When amorphous SiO2/largely crystalline HfO2 with an oxide layer of 75% V and 25% Ca is calculated with r2SCAN with HSE06's opening (remark: a learned potential made the glass), the computed band gap of the slab is 3.001 eV.
We ran r2SCAN+rVV10 on the gallium (010)/zinc fluoride (100) interface (remark: this method failed a lab check: a work of adhesion's change between two substrates) and found that its interface separation energy is 0.98 J/m², its adhesion work (no more than twice the surface energy of the metal) is 0.98 J/m² and its equilibrium contact angle is 105 degrees.
When a bilayer with MoxW1−xSe2 (x = 0.75) on top of MoSeTe is calculated with r2SCAN+rVV10 with HSE06 band edges, the CBO (top layer − the bottom layer) is -0.292 eV.
We ran r2SCAN+rVV10 on the ruthenium aluminide (110)/N-ended molybdenum mononitride (11−20) interface and found that its equilibrium interface separation deq is 1.09 Å.
When the InGaAs2 (001)–Ti3Au interface is calculated with r2SCAN with HSE06 band edges (remark: this method failed its lab check), the φBn is -0.10 eV and the φBp is 0.62 eV.
In the lab, the interface of CdTe with CdS shows a valence band offset of 0.94 eV (in size) and a conduction band offset of 0.03 eV (CdTe's edge is the higher, approximate, actual solar-cell interface). When cubic cadmium telluride (110)/cubic cadmium sulfide (110) is calculated with r2SCAN+rVV10 with HSE06 band edges, the VBO (film − the substrate) is 0.86 eV and the CBO (film − the substrate) is 0.05 eV.
We ran r2SCAN meta-GGA on WP2 on Ge(111) and found that its specific interface energy γi is 1.60 J/m².
When marcasite-type nickel diantimonide (010)/triclinic HZO (001) [baddeleyite (001)] is calculated with r2SCAN+rVV10 (remark: this method failed a lab check: work of separation), the work of separation per unit area is 0.59 J/m².
We ran r2SCAN+rVV10 on the gold (111)/Al-ended vanadium aluminum carbide (0001) interface and found that its equilibrium interface separation deq is 2.21 Å.
When Pm-3m Fe4N(110) on I4/mmm MoSi2(001) is calculated with r2SCAN+rVV10, the work of separation per unit area is 3.90 J/m², the shortest nearest-neighbour distance across the interface is 2.27 Å and the Φ(film) − Φ(substrate) is -0.52 eV.
We ran r2SCAN+rVV10 with HSE06 band edges on rhombohedral copper aluminum oxide (01-12)/cubic titanium cobalt antimonide (110) and found that its VBO (film − the substrate) is -1.63 eV and its CBO (film − the substrate) is 0.46 eV.
When OsO2 on AlGaN2(0001) is calculated with r2SCAN meta-GGA, the specific interface energy γi is -2.12 J/m².